Computed values

- BiInTi4 (Cmmm, #65): r²SCAN log moment slope with log volume 4.08, hydrostatic bulk modulus 99.0 GPa
- FeRh5 (Cmmm): r²SCAN log moment slope with log volume 0.62, hydrostatic bulk modulus 254 GPa
- IrFe3 (Immm, #71): r²SCAN log moment slope with log volume 0.49, hydrostatic bulk modulus 212 GPa
- TaVB4 (P6/mmm): r²SCAN log moment slope with log volume 13.2, hydrostatic bulk modulus 265 GPa
- Sc2Y7La (Immm, #71): r²SCAN log moment slope with log volume 2.17, hydrostatic bulk modulus 37.5 GPa
- Al2Ir2CoCrZr2 (P-4m2, #115): r²SCAN log moment slope with log volume 1.12, hydrostatic bulk modulus 169 GPa
- TaTiSr3O7 (Imm2, #44): r2SCAN+U log moment slope with log volume -0.04, hydrostatic bulk modulus 139 GPa
- YCa (P4/nmm, #129): r²SCAN log moment slope with log volume 0.58, hydrostatic bulk modulus 25.9 GPa
- La12Co6Te (Im-3): r²SCAN log moment slope with log volume 3.31, hydrostatic bulk modulus 35.7 GPa
- Pd8MnTe2 (C2/m, #12): r²SCAN log moment slope with log volume 0.19, hydrostatic bulk modulus 97.3 GPa
- SrScP2O8 (C2/m, #12): r²SCAN log moment slope with log volume 0.01, hydrostatic bulk modulus 52.0 GPa
- ZnTi2Zr2 (C2/c, #15): r²SCAN log moment slope with log volume 2.80, hydrostatic bulk modulus 95.1 GPa
- Au3MnSr2Sb4 (P-4m2, #115): r2SCAN+rVV10 log moment slope with log volume 0.32, hydrostatic bulk modulus 68.2 GPa
- InCo6Sc12 (Im-3, #204): r²SCAN log moment slope with log volume 4.54, hydrostatic bulk modulus 73.6 GPa
- Al13Fe2 (P-1, #2): r²SCAN log moment slope with log volume 1.93, hydrostatic bulk modulus 99.6 GPa
- CrIr2 (Pnma): r²SCAN log moment slope with log volume 3.63, hydrostatic bulk modulus 266 GPa
- MnPd3Al2 (P4/mmm): r²SCAN log moment slope with log volume 0.40, hydrostatic bulk modulus 152 GPa
- CuCoLa2Ge4 (Amm2, #38): r²SCAN log moment slope with log volume 6.19, hydrostatic bulk modulus 89.8 GPa
- IrCoZr4 (I422, #97): r²SCAN log moment slope with log volume 2.91, hydrostatic bulk modulus 120 GPa
- BaFe4As12 (Im-3): r²SCAN log moment slope with log volume 2.42, hydrostatic bulk modulus 112 GPa
- Co7Sc4Ge6 (Im-3m, #229): r²SCAN log moment slope with log volume 3.87, hydrostatic bulk modulus 143 GPa
- Pt2Rh9Fe (P4/mmm, #123): r²SCAN log moment slope with log volume 1.22, hydrostatic bulk modulus 266 GPa
- Ga2RhFe (P4/mmm, #123): r²SCAN log moment slope with log volume 1.39, hydrostatic bulk modulus 158 GPa
- Al4Ir3Mn (Pmmm, #47): r²SCAN log moment slope with log volume 1.71, hydrostatic bulk modulus 192 GPa
- Mn3O4F2 (C2/m): r2SCAN+U log moment slope with log volume 0.34, hydrostatic bulk modulus 186 GPa
- SnFe3Hf2 (P63/mmc, #194): r²SCAN log moment slope with log volume 1.42, hydrostatic bulk modulus 132 GPa
- RuSr2BaO6 (P21/c, #14): r²SCAN log moment slope with log volume 0.21, hydrostatic bulk modulus 94.8 GPa
- Pt4IrV5 (P4/mmm, #123): r²SCAN log moment slope with log volume 5.51, hydrostatic bulk modulus 226 GPa
- NdMn2Si2 (I4/mmm): r²SCAN (remark: 4f moments left out) log moment slope with log volume 0.79, hydrostatic bulk modulus 91.1 GPa
- FeMnTi2 (Fm-3m, #225): r²SCAN log moment slope with log volume 2.73, hydrostatic bulk modulus 58.0 GPa
- Zn17TiHf (R3m, #160): r²SCAN log moment slope with log volume 7.57, hydrostatic bulk modulus 104 GPa
- AlAgY6 (I4/mmm, #139): r²SCAN log moment slope with log volume 0.10, hydrostatic bulk modulus 50.8 GPa